Simulation summary

We ran BEEF-vdW on CaCdCu4O6 [Pmm2] and found that its E_f is -1.08 eV per atom.
We ran GGA-PBEsol on orthorhombic MgHg₂Se₂Te [Cmc2₁] and found that its E_f is -0.50 eV per atom.
We ran DFT-LDA on KIn4I5 [I4/m] and found that its E_f is -0.91 eV per atom.
We ran rigid-ion Morse (force field) on orthorhombic Mg₂TiO₄ [Imma] and found that its lowest ω_opt(Γ) (< 0 if imaginary) is 166.3 cm-1.
We ran GGA-PBEsol on Sr4GeSn [R-3m] and found that its calculated direct gap Eg,dir is 0.308 eV.
We ran PBEsol+D3(BJ) on orthorhombic Ca₂C₃ [Pnnm] and found that its me* is 0.71 m0.
When rhombohedral ordered In₀.₆Ga₀.₄P₀.₆As₀.₄ [R3m] is calculated with MACE-MPA-0 (machine-learned potential), the lowest ω_opt(Γ) (< 0 if imaginary) is 35.35 cm-1.
When tetragonal HfNbRuZn [I4/mmm] (strained +2.25% in shear between [001] and [110]) is calculated with MACE-MPA-0 (machine-learned potential) (remark: doubtful: it relaxed to a cell whose proportions differ from the given one's by over 8%), the energy relative to the unstrained structure is 1.111 meV atom⁻¹ and the shear stress is 0.996 GPa.
Measurements on MnV2O4 (Fd-3m) find a saturation moment per atom of 0.293 μB (spinel). We ran GGA-PBEsol on cubic MnV₂O₄ [Fd3̄m] (remark: not the ground state) and found that its total magnetic moment per atom is 1.22 Bohr magnetons per atom.
We ran DFT-LDA on tetragonal ordered Cs₂Se₀.₅Te₀.₅ [P4/mmm] and found that its cell volume per atom is 48.8 Å³/atom.
When Ba2CeRuO6 [Fm-3m] is calculated with rev-vdW-DF2+SOC, the density of electronic states g(E) within roughly 0.2 eV on either side of the Fermi level is 0.408 states/eV per atom, the maximum local spin moment is 1.345 Bohr magnetons and the maximum absolute site-resolved orbital moment m_orb is 0.077 Bohr magnetons.
We ran PET-OMAD-S (machine-learned potential) on tetragonal Ca₄Zn [I4/m] and found that its stiffness matrix element C11 is 22.52 GPa, its stiffness matrix element C12 is 22.21 GPa, its stiffness matrix element C13 is 15.06 GPa, its stiffness matrix element C33 is 47.15 GPa and its stiffness matrix element C44 is 13.01 GPa.
As measured, MnSe2 (P-3m1) has a saturation moment per atom of 1.3 μB (monolayer, film, approximate, MBE-grown on GaSe-seeded GaAs). We ran SCAN on hexagonal MnSe₂ [P6₃/mmc] (remark: not the ground state) and found that its total magnetic moment per atom is 1.00 Bohr magnetons per atom.
When tetragonal Zr₄NiGe [I422] is calculated with HSE (remark: doubtful: it includes the strain energy of another functional's geometry), the E_f is -0.51 eV per atom.
We ran r2SCAN+D3(BJ) on ZrTiTe4 [C2/m] (at 3 GPa) and found that its longest Ti–neighbour distance in the first coordination sphere is 2.767 angstrom and its dilatation ΔV/V is -7.774 %.
We ran GGA-PBEsol on rhombohedral Sc₂ZnGeO₆ [R3̄] and found that its B0 is 153 GPa.
When hexagonal Ti₂NAs [P6₃/mmc] is calculated with GGA-PBEsol, the stiffness matrix element C33 is 342.9 GPa, the stiffness matrix element C44 is 166.7 GPa, the Poisson's ratio from the Hill-averaged bulk and shear moduli is 0.253, the longitudinal sound speed in the polycrystalline material is 7.547 km s⁻¹, the isotropic aggregate VS is 4.338 km s⁻¹ and the θD from the mean sound velocity is 617.9 K.
When rhombohedral ZrNbAlGa₃ [R3m] is calculated with PBEsol+DMFT, the largest paramagnetic-state d-shell local moment at long times is 0.091 Bohr magnetons, the largest equal-time local magnetic moment of any d shell is 1.737 Bohr magnetons and the ratio of the quasiparticle effective mass to the band mass is 1.042.
We ran HSE on tetragonal Hf₂TaRu [P4/mmm] and found that its calculated bandgap energy is 0.00 eV.
We ran HSE on trigonal BaMoBiO₆ [P312] (same cell size and shape as BaMoSbO₆) and found that its lowest ω_opt(Γ) (< 0 if imaginary) is 36.08 cm-1.
When Zr2AuB2 [Cmmm] is calculated with PET-OMAD-S (machine-learned potential), the B0 is 155 GPa.
We ran evGW@r2SCAN on cubic LaAlH₆ [Fm3̄m] and found that its calculated direct gap Eg,dir is 6.125 eV.
We ran HISS on tetragonal Nb₅Fe [P4/mmm] (-0.8% equibiaxial strain in (001)) and found that its density of electronic states g(E) within roughly 0.2 eV on either side of the Fermi level is 0.731 states/eV per atom, its spin polarization near EF is 14.61 %, its maximum local spin moment is 2.840 Bohr magnetons, its energy relative to the unstrained structure is 1.598 meV atom⁻¹ and its mean in-plane stress σ∥ (positive = tensile) is -1.939 GPa.
When monoclinic Ba₂V₃O₉ [P2₁] (+2.25% strain applied along the [001] axis) is calculated with HSE, the maximum local spin moment is 0.782 Bohr magnetons, the energy relative to the unstrained structure is 2.335 meV atom⁻¹ and the σ (uniaxial, tension positive) is 2.266 GPa.
When rhombohedral IrCu [R3̄m] is calculated with HSE, the B0 is 249 GPa.
When rhombohedral CaAuZn₂ [R3m] is calculated with WC, the E_f is -0.39 eV per atom.
When tetragonal TiNb₂ [I4/mmm] is calculated with PET-MAD-S 1.6 (machine-learned potential), the E_f is 0.05 eV per atom.
When orthorhombic LaAl₂GaN₄ [Pmm2] is calculated with GGA-PBEsol, the me* is 0.35 m0.
When orthorhombic In₅GaP₅As [Pmm2] is calculated with r²SCAN, the ρ_calc is 4.794 g/cm^3, the average nearest-neighbour interatomic distance is 2.525 angstrom, the lattice parameter along the a axis is 4.140 angstrom, the b-axis length is 4.140 angstrom, the c is 17.65 angstrom and the mean bond length between the As site and its 4 nearest neighbours is 2.609 angstrom.
We ran r²SCAN on monoclinic MgCd₂Sc₆In₃ [C2/m] and found that its E_f is -0.43 eV per atom.
When cubic TiTaMnNi [F4̄3m] (-1% equibiaxial strain in (001)) is calculated with PET-MAD-S 1.6 (machine-learned potential), the cell volume per atom is 13.7 Å³/atom.
When AsSeCl [P63mc] is calculated with rev-vdW-DF2, the cell volume per atom is 24.2 Å³/atom.